When an O atom (bonded to 2 Ga and 2 Zn; to 2 Ga and 1 Zn without the defect; 2.56 Å from the defect) at an O vacancy holding one H (charge -1; as H on metal; the missing O was bonded to 2 Ga and 1 Zn; nearest metals Ga at 1.4 Å, Ga at 1.8 Å, Zn at 2.8 Å, Ga at 3.2 Å and Ga at 3.3 Å) in amorphous Ga-Zn oxide (Ga:Zn = 5:1) is calculated with HSE06 on r2SCAN geometries (remark: such values missed their lab check; a learned potential made the glass; metals trap two of the electrons), the oxygen-17 quadrupolar coupling C_Q is 2.85 MHz.

When a Hg substitutional on Sn in rutile tin dioxide (charge +1, spin 1/2, about C2h symmetry, nucleus: O with 1 Hg at 2.04 Å and 2 Sn at 2.11 Å, 3.01 Å from the atom with the most spin, mean of 2 alike) is calculated with HSE06, the p-orbital spin population in the atom's PAW sphere is 0.029 electrons.

We ran r2SCAN+rVV10//rev-vdW-DF2 on the reaction Ir(hfac)(CO)2* → Ir(CO)2* + hfac* on Ir(211) precovered with 2.2 B per nm² (1.82 nm² cell, hfac: hexafluoroacetylacetonate) (remark: the same calculation in rev-vdW-DF2 missed its lab check on clean surfaces' barriers; DFT didn't follow the whole path; it binds differently on the clean surface) and found that its ΔΔE_TS (covered − clean, each vs. gas phase) is 1.59 eV.

We ran r2SCAN on an O atom (bonded to 2 In, 1 Ga and 1 Zn; 3.67 Å from the defect) at interstitial H (charge -1; as a hydroxyl; nearest metals Ga at 2.3 Å, Zn at 2.5 Å, In at 2.6 Å, Ga at 3.1 Å and In at 3.1 Å) in In-Ga-Zn oxide (amorphous, 2:3:1 metal atomic ratio) (remark: such values missed their lab check; a learned potential made the glass; metals trap two of the electrons, and in HSE06 such forms are almost never as stable as charge +1; includes a lasting rearrangement of the glass) and found that its oxygen-17 quadrupolar coupling C_Q is 2.66 MHz and its electric field gradient asymmetry parameter is 0.68.